compound, system, theory, remark, result
amorphous SiO2 with 4.1 OH per nm², "band of the Si-O stretch of OH bonded to Si (mixed with the motion of the slab's own bonds; bend of OH bonded to Si; the higher in wavenumber of 2 such; 2 modes per cell) at the reacting site before the step O-H* + O-SiMe2(NMe2)* → (O)2SiMe2* + HNMe2 (earlier: SiMe2(NMe2)2 binds at O-H and loses NMe2 as HNMe2), 1.5 nm² cell", rev-vdW-DF2, "one small patch, and a learned potential made the glass", average length of the stretching bonds 1.611 Å
GaN, "Ni interstitial defect (Niᵢ), charge +2, spin 1, about C3v symmetry, nucleus: Ni with 6 N at 2.08 to 2.33 Å and 6 Ga at 2.29 to 2.63 Å, part of the defect and with the most spin", hybrid DFT (HSE06), not checked against measurements, nuclear quadrupole coupling constant e²qQ/h of ⁶¹Ni -1.48 MHz; EFG asymmetry (V_xx − V_yy)/V_zz 0.00